Computed values

a Si vacancy near the interface of pseudomorphic Ge on Si(001) (0.7 Å into the Si from interface 1, at a site bonded to 2 Ge + 2 Si) was studied in DFT-HSE06 (remark: one site in one model; one charge is only metastable; a nearby site is lower; a lower state of another sort isn't counted; this method missed its lab check), where its (-1/-2) charge transition level above the Si VBM equals 1.13 eV and its thermodynamic transition level (-1/-2), energy below the conduction band minimum of Si equals -0.01 eV.
Within PBEsol ΔSCF on r2SCAN+rVV10 geometries, a P atom (bonded to 3 H, and to Al of the surface) of intact adsorbed PH3 on bare amorphous Al2O3 (coverage 0.90 per nm²) (remark: its lab check passed, but had no case like this; one small patch, and a learned potential made the glass) is found to have a P 2p3/2 BE (vs. E_vac of the adsorbate-free surface, one-point calibration to experiment) of 137.84 eV.